Simulation summary

crystal; system; functional; remark; bond distance of the new Cl–Li bond in the final state [Å]
LiF(100); ligand transfer F* + SiCl3(CH3) → Cl* + SiFCl2(CH3), which hands Cl to a top Li atom (originally bonded to 5 F), 1.18 nm² cell; r2SCAN+rVV10; the product has a lower form; 2.28